First-principles data

DFT (r2SCAN) predicts that HoNiZnSi2 (P4/nmm) has a formation energy of -0.66 eV per atom.

DFT (r2SCAN) gives ZrCu (P4/nmm) a bulk modulus of 123 GPa. Measurements on ZrCu (amorphous) find a bulk modulus of 101.2 GPa.